Computed values

formula & system & theory & Ni–ligand Wiberg bond order (N donor) & Wiberg bond index for Ni–O(aqua) \\
\hline
aqueous species Ni(NCS)(H$_{2}$O)$_{5}$⁺ & octahedral, triplet, ligand bound by 1 N; ligand, in any protonation state: thiocyanate & ωB97M-V/SMD//B3LYP-D4 with no outer waters & 0.26 & 0.15 \\